First-principles data

crystal  case  method  remark  change from the bulk in the spacing between cation layers 1 and 2 (counted from the face with the higher vacuum level) [%]  change from the bulk in the spacing between cation layers 2 and 3 (counted from the face with the higher vacuum level) [%]  change from the bulk in the spacing between cation layers 3 and 4 (counted from the face with the higher vacuum level) [%]  change from the bulk in the spacing between cation layers 4 and 5 (counted from the face with the higher vacuum level) [%]  change from the bulk in the spacing between cation layers 5 and 6 (counted from the face with the higher vacuum level) [%]  change from the bulk in the spacing between cation layers 6 and 7 (counted from the face with the higher vacuum level) [%]
freestanding Hf0.5Zr0.5O2 membrane with (011) faces and 8 cation layers, derived from the monoclinic P21/c polymorph  Hf and Zr on alternating planes, each surface covered with 3 HF per 38 Å² cell  r2SCAN+rVV10  not checked against measurements; sensitive to the arrangement of H  4.4  -1.5  2.9  -0.8  2.9  -1.7